Calculated properties

SrCaTi2SnO8 (Cm) was studied in MACE-MPA-0 (machine-learned potential), where its atomic volume equals 13.8 Å³ per atom.